| Formula | Case | Theory | Remark | Result |
|---|---|---|---|---|
| OH-terminated amorphous SiO2 (4.1 OH nm⁻²) | MoCl5 adsorbed on a full inhibitor layer of (tert-butyl)(dimethylamino)dimethylsilane (bound by SiMe2(tBu)(NMe2) + H* → SiC6H15* + C2H7N; 2.1 per nm²), lateral cell area: 1.45 nm² | transition-state theory on HSE06-D3(BJ)//r2SCAN+rVV10 | not checked against measurements; one patch of a glass that a learned potential made; the slab has a lower form; with estimated vibrations | Arrhenius activation energy for molecular desorption (400 °C) 0.71 eV; log10(k_des/s⁻¹) for molecular desorption at 250 °C 9.6; log10(k_des/s⁻¹) for molecular desorption at 400 °C 11.2; log10(k_des/s⁻¹) for molecular desorption at 550 °C 12.2 |
| amorphous InGaZnO4 | Zn atom (bonded to 4 O; 3.66 Å from the defect) at an O vacancy holding one H (charge -1; as H on metal; the missing O was bonded to 1 In, 1 Ga and 1 Zn; nearest metals Ga at 1.4 Å, In at 1.7 Å, Zn at 2.2 Å, Zn at 3.3 Å and In at 3.5 Å) | r²SCAN | such values missed their lab check; a learned potential made the glass; metals trap two of the electrons, and in HSE06 such forms are almost never as stable as charge +1 | ⁶⁷Zn NQCC (C_Q) -22.9 MHz; asymmetry parameter η of the electric field gradient tensor 0.85 |
| OH-terminated amorphous HfO2 (6.7 OH nm⁻²) | reaction OH* + triazole → C2H2N3* + H2O (triazole = 1,2,4-triazole), lateral cell area 1.19 nm², under 10 Pa of gas | transition-state theory on ωB97M-V//r2SCAN+rVV10 | r2SCAN+rVV10 missed its lab check on sticking probabilities; a lower path may exist; one patch of a glass that a learned potential made | Arrhenius activation energy for reaction from the adsorbed state (250 °C) 0.74 eV; log10 k_fwd (k_fwd in s⁻¹, adsorbed reactant) at 250 °C 5.6; log k_b (base 10, backward reaction, s⁻¹) at 250 °C 12.7; decadic logarithm of the reaction probability per incident molecule at 250 °C -0.1 |